* wurtzite zinc(II) oxide (P63mc, hexagonal), nitrogen substituting for oxygen (NO), 1 out of 18: DFT (LDA) lattice parameter a 3.180 angstrom, unit cell dimension c 5.170 angstrom, mean distance between the dopant and its 4 nearest neighbours 1.902 angstrom, change in average atomic volume -0.080 %
* zirconium, (111) film, roughly 10 angstroms thick: DFT-PBEsol lattice parameter a 3.157 angstrom, mean nearest-neighbour (NN) spacing 3.041 angstrom, thickness d from the bottommost to the topmost atom 7.488 angstrom